When SnS2O8 (C2/m) is calculated with r2SCAN+rVV10, the median energy of the optical transitions is 11.85 eV. We ran mBEEF on GeCl3 (R-3) and found that its median energy of the optical transitions is 9.333 eV. We ran PBEsol on Bi₂Cu₃KRb₂ (#166) (same cell size and shape as Rb₂KCu₃Sb₂) and found that its median energy of the optical transitions is 2.641 eV. We ran TASK on SnCdPb₂S₄ (#25) and found that its median energy of the optical transitions is 3.910 eV. When ZnNa₂SiSe₄ (#121) is calculated with r2SCAN, the median energy of the optical transitions is 6.239 eV. We ran LAK on B₄BiAsSb₂ (#38) (biaxially strained by +1.6% in the (001) plane) and found that its median energy of the optical transitions is 5.053 eV. We ran r2SCAN on Ca3In2O6 (I4/mmm) (at 12 GPa) and found that its median energy of the optical transitions is 8.423 eV. When TaLu₂LaO₇ (#63) is calculated with PBEsol, the median energy of the optical transitions is 8.380 eV and the hole mass (harmonic mean over directions) is 1.474 m_e. When Cu₂BeGeS₄ (#82) (biaxially strained by -1% in the (001) plane) is calculated with PBEsol, the median energy of the optical transitions is 4.532 eV, the energy relative to the unstrained cell is 1.382 meV/atom and the mean in-plane stress, positive in tension is -1.235 GPa. When gamma-tellurium dioxide (#19) ([001] axis strained uniaxially by -1%) is calculated with HSE06+BSE, the median energy of the optical transitions is 6.196 eV. When Sr₅Ge₃O₈ (#107) is calculated with PBEsol, the median energy of the optical transitions is 5.203 eV. We ran r2SCAN on SrN₆ (#11) and found that its median energy of the optical transitions is 6.177 eV. When AlKSe₂ (#140) (biaxially strained by -2.4% in the (001) plane) is calculated with HSE06+BSE, the median energy of the optical transitions is 5.945 eV. We ran HSE06+BSE on CdBa₂Se₂F₂ (#115) (+3.6% shear, axes [100] and [001]) and found that its median energy of the optical transitions is 6.055 eV. When YAgS₂O₈ (#12) is calculated with mTASK, the median energy of the optical transitions is 14.56 eV. We ran r2SCAN on gallium vanadate (#13) and found that its median energy of the optical transitions is 4.699 eV.